Simulation summary

At the rev-vdW-DF2 level, the bond scission N2O(a) → N2(a) + O(a) on Ru(0001) with an ethylbenzene adlayer of 1.3 molecules/nm² (1.59 nm² cell, PhEt: ethylbenzene) shows a length of the breaking N-O bond in the transition state of 1.68 Å, a ν_imag of the transition state (magnitude, slab frozen) of 438 cm-1, a Bader charge on the adsorbate in the transition state (net) of -1.30 e and a zero-point energy contribution to the forward activation barrier of -0.03 eV.